formula, symmetry, case, theory, calculated least direct gap [eV], experiment
CsYTe₃O₈, "R-3, #148", on the r2SCAN structure, evGW0, 5.61, -
diamond cubic Si, Fd-3m, -, SCAN, 2.87, "smallest direct gap 3.4 eV (298 K, at Γ)"
Ba₄B₁₁O₂₀F, "Cmc2₁, #36", -, HSEsol, 6.70, -
γ-caesium lead iodide, -, on the r2SCAN+rVV10 structure, r2SCAN0, 3.15, -